PBEsol predicts that Rb2MgGeTe4 (I-42m, #121) (+0.8% biaxial strain in the (100) plane) has a volume of 34 Å³/atom. PBEsol predicts that Be3CdZn3S7 (R3m, #160) has a n∞ (orientational average) of 2.420.